DFT results

1. TaMoN2 (P-3m1), (11-20) surface, 8.6 Å film: r²SCAN γ_surf 2.53 J/m²
2. Ta2WCu (P4/mmm), (110) surface, 4.6 Å film: GGA-PBEsol work function 4.67 eV
3. trigonal Ti3MoAl2 (P-3m1), neutral molybdenum-on-aluminum antisite, supercell size: 54 atoms: DFT-LDA mean density of states in a window of roughly ±0.4 eV centred on EF 0.603 states/eV per atom
4. triclinic Re3Cl8F (P1), short dopant–dopant distance: HSE calculated maximum bandgap in the neighbourhood of the Fermi energy 1.459 eV, calculated HOMO-LUMO gap 1.459 eV